gas-phase reaction HN(CH3)2 + Si(OH)(OSiH3)3 → H2O + Si(OSiH3)3(N(CH3)2), second reactant: a molecular model of a lone silanol; surface modeled: silica by ωB97X-D3(BJ) => d(H–O) of the new bond in the first product 0.96 Å, Mayer bond order of the first product's new hydrogen–oxygen bond 1.00, d(Si–N) of the new bond in the second product 1.69 Å, MBO(Si–N) for the new bond in the second product 1.21, Hirshfeld partial charge on Si at the reaction center of the second product 0.57 e
R3m phase of InGaZnO4 with silicon impurities occupying 6.25% of the gallium lattice sites (7.7×10²⁰ per cm³), layered Ga/Zn ordering, periodically repeated neutral impurities, r2SCAN lattice of the pure host crystal, spin-orbit coupling not included by LAK on r2SCAN geometries (remark: the same calculation in HSE06 missed its lab check) => free-carrier optical mass for light polarised along c (rigid-band host, equal electron concentration) 0.400 m_e, optical effective mass normal to c of the undoped host at the same electron density in the rigid-band approximation 0.391 m_e
hexagonal WRh3 (P63/mmc), r2SCAN-relaxed structure by r2SCAN with spin–orbit coupling => ⟨v_F⟩ 4.09 ×10⁵ m/s
reaction Ti(N(CH3)2)2(NH3)Cl2* → Ti(N(CH3)2)2(HCl)(NH2)Cl* on N/Ti-terminated TiN(100) by harmonic transition-state theory on optB88-vdW//rev-vdW-DF2 (remark: the same calculation in rev-vdW-DF2 missed its lab check on barriers; probably too high; no saddle, and the path may rise further) => base-10 logarithm of the forward reaction rate constant in s⁻¹ at 200 °C -16.1, base-10 logarithm of the forward reaction rate constant in s⁻¹ at 300 °C -10.7, base-10 logarithm of the forward reaction rate constant in s⁻¹ at 400 °C -6.9, lg(k_rev/s⁻¹) at 300 °C 0.7